Computed values

the aqueous cleavage of the Ge-O bond of GeF3-OSiH3 (a cluster model of SiGe's oxide) by F⁻, 3 further explicit waters, etchant at 1 mol/L, associative path
functional: ωB97M-V/SMD//B3LYP-D4
remark: this method missed its lab check
Gibbs free energy of the fourth transition state (Ge-O bond cleavage) relative to the separated reactants at 25 °C: -44.2 kJ mol⁻¹
relative Gibbs energy of the post-reaction complex (25 °C, separated reactants as zero): -68.3 kJ mol⁻¹

gas-phase reaction Hf(CH3O)(MeCp)2(CH3) + HOSiH2OSiH2OH → Hf(OSiH2OSiH2OH)(CH3O)(MeCp)2 + CH4, second reactant: a molecular model of a pair of neighbouring silanols; surface modeled: silica
functional: transition-state theory with Eckart tunneling on PBE0-D3(BJ)//ωB97X-D3(BJ)
remark: not checked against measurements; a proton relay through the neighboring OH wasn't searched, and can be far lower
log₁₀[k∞(100 °C)/(cm³ molec⁻¹ s⁻¹)]: -19.1
log₁₀[k∞(200 °C)/(cm³ molec⁻¹ s⁻¹)]: -19.0
log₁₀[k∞(300 °C)/(cm³ molec⁻¹ s⁻¹)]: -18.9
log₁₀[k∞(400 °C)/(cm³ molec⁻¹ s⁻¹)]: -18.7

zinc-blende SiGe, N on the Si site, an ordered alloy, charge 0, spin 1/2, about Td symmetry, nucleus: Si with 4 Ge at 2.40 to 2.42 Å, 6.2 Å from the atom with the most spin, mean of 12 alike
functional: HSE06
remark: the isotropic part lacks core polarization
²⁹Si HFC Axx (principal value of smallest magnitude): -11.2 MHz
middle principal silicon-29 HFC value by magnitude: -11.5 MHz
largest-magnitude principal value of the ²⁹Si hyperfine tensor: -13.3 MHz

gaseous tris(acetylacetonato)rhodium (Rh(acac)3), C atom (bonded to H and 2 C; one of 3 alike), free gas-phase molecule
functional: HSE06 ΔSCF on r2SCAN+rVV10 geometries
remark: its lab check passed, but lacked some of these elements
C 1s BE (vs. E_vac, one-point calibration to experiment): 289.26 eV
C 1s binding energy shift relative to C bonded to 4 H in gas-phase CH4: -1.58 eV